Computed values

HfNbTe4 in P-3m1, #164 / r²SCAN+rVV10 / main component Vzz of the EFG tensor at Hf: -12.0 ×10²¹ V/m² / EFG asymmetry parameter η at the Hf site: 0.00 / magnitude of the Hf quadrupole coupling constant: 979 MHz / highest NQR transition frequency for Hf: 210 MHz / main component Vzz of the EFG tensor at Nb: -8.00 ×10²¹ V/m² / EFG asymmetry parameter η at the Nb site: 0.00
Ca2Mg3Al in R-3m, #166 / r2SCAN / magnitude of the Mg quadrupole coupling constant: 1.14 MHz / highest NQR transition frequency for Mg: 0.317 MHz / main component Vzz of the EFG tensor at Al: 0.61 ×10²¹ V/m² / EFG asymmetry parameter η at the Al site: 0.00 / magnitude of the Al quadrupole coupling constant: 2.17 MHz / highest NQR transition frequency for Al: 0.651 MHz
Mg5Zn4Al4 in I4/m, #87 / r2SCAN / average volume per atom: 18.1 Å³ per atom
Mn3Ni2RhP3 in Amm2, #38 / r2SCAN / main component Vzz of the EFG tensor at Ni: -1.69 ×10²¹ V/m² / EFG asymmetry parameter η at the Ni site: 0.00 / magnitude of the Ni quadrupole coupling constant: 6.63 MHz / highest NQR transition frequency for Ni: 3.32 MHz / main component Vzz of the EFG tensor at Rh: -1.85 ×10²¹ V/m² / EFG asymmetry parameter η at the Rh site: 0.66
C18H16FNO in P2_1, #4 / r²SCAN+rVV10 / a-axis electron effective mass: 1.8 m0 / effective electron mass in the b direction: 2.9 m0
Y12Ni6Ga in Im-3, #204 / r2SCAN / average volume per atom: 23.8 Å³ per atom
K2CoO2 in P2_1/c, #14 / r²SCAN+U shifted to the HSE06 gap / direct absorption onset at α = 1 μm⁻¹: 3.79 eV / calculated absorption onset energy minus bandgap: 0.14 eV / direct absorption onset at α = 10 μm⁻¹: 4.14 eV / direct-transition absorption coefficient α(589 nm): 0.00 per μm / maximum theoretical PV efficiency for a 0.5-micrometer-thick absorber (direct absorption only): 0.4 %
BaCaNi4Ge2 in P-6m2, #187 / r2SCAN / heat of formation: -0.40 eV per atom
Sr3Pd3In in Cmcm, #63 / r2SCAN / average Bader charge of Sr: 1.30 e / average Bader charge of Pd: -1.23 e / average Bader charge of In: -0.21 e
Sr4RuNbO8 in Cmmm, #65 / r2SCAN / average ruthenium spin moment with its induced spin polarisation included: 1 μ_B
CoNi12Sb3 in P4/mmm, #123 / r2SCAN / number of 5p electrons per antimony atom in filled states: 3.6 / band center ε_5p − EF of occupied Sb states: -5.52 eV
Ti3Rh2Pd3 in P-62m / r2SCAN / main component Vzz of the EFG tensor at Ti: 2.67 ×10²¹ V/m² / EFG asymmetry parameter η at the Ti site: 0.42 / magnitude of the Ti quadrupole coupling constant: 15.9 MHz / highest NQR transition frequency for Ti: 3.36 MHz / main component Vzz of the EFG tensor at Rh: 3.10 ×10²¹ V/m² / EFG asymmetry parameter η at the Rh site: 0.00